Simulation summary

* AlSb (F-43m), Te on Sb's site at the Al core of the 30° Shockley partial, Burgers vector 1/6⟨112⟩, line along ⟨110⟩, glide plane (111), core structure: glide set, with its core atoms paired along the line, one defect per 17.5 Å of line: r²SCAN nearest-neighbour distance of Te in the bulk, charge state +1 2.77 Å, Lowdin charge of Te, bulk defect in charge state +1 0.12 e